Computed values

We ran r²SCAN on Ir2B3 (space group C2/m) and found that its real relative permittivity (n² − k²) at 633 nm is 8.4 and its ε2 at 633 nm is 17.
When Rh4PtZn5 (space group P4/mmm, tetragonal) is calculated with r²SCAN, the real relative permittivity (n² − k²) at 633 nm is -1.6 and the ε2 at 633 nm is 15.
We ran r²SCAN on NbPd2Ag (space group P4/mmm, tetragonal) and found that its real relative permittivity (n² − k²) at 633 nm is -4.5 and its ε2 at 633 nm is 17.
We ran r²SCAN on HfCuSiAs (space group P4/nmm, tetragonal) and found that its real relative permittivity (n² − k²) at 633 nm is 9.8 and its ε2 at 633 nm is 16.